Computed values

According to r2SCAN meta-GGA, ZrPdGa5 [P4/mmm] has a R at λ = 450 nm of 57 %, a R at λ = 550 nm of 58 %, a R at λ = 633 nm of 60 % and a R at λ = 650 nm of 60 %.
At the r²SCAN+rVV10 level, La8As3PSe4 [No. 166] shows a R at λ = 450 nm of 28 %, a R at λ = 550 nm of 25 %, a R at λ = 633 nm of 16 % and a R at λ = 650 nm of 15 %.